Computed values

When Al solute at the (11-23)[1-100] symmetrical tilt grain boundary in hcp Ru (Ru substitutional site, 1.7 Å off the boundary plane, 1 solute/0.83 nm²) is calculated with DFT (r2SCAN) (remark: this method missed its lab check), the segregation energy relative to a substitutional site in bulk Ru (negative = favorable segregation) is -0.53 eV.